Computed values

compound  method  shortest adatom–W bond length at the saddle point of the hop with the lowest activation energy [angstrom]  transition-state height above the clean surface's topmost atom, for the lowest-barrier hop [angstrom]  QTAIM (Bader) charge at the saddle point of the lowest-barrier hop [e]  magnitude of the Hirshfeld atomic spin population N↑ − N↓ of the adatom at the easiest hop's saddle point [Bohr magnetons]
a single W adatom on W(110) under 3% of biaxial tension  r²SCAN+rVV10  2.39  1.85  -0.18  0.00